DFT results

r²SCAN+rVV10 gives Rb₂LiAlAs₂ (space group Ibam, orthorhombic) an atomic volume of 26.3 Å^3/atom. r²SCAN predicts that the (110) surface of Mg₆Hf₉N₁₆ (space group I-42m, tetragonal) has an E_surf of 1.38 J m⁻². r²SCAN gives Na₄PtO₅ (space group I4/m, tetragonal) a mass of O₂ liberated in step 1 per unit mass of starting material of 4.4 %. r²SCAN gives Lu₁₅AgBi₁₆O₄₈ (space group P1, triclinic) a bandgap calculated with spin–orbit coupling (SOC) of 0.93 eV.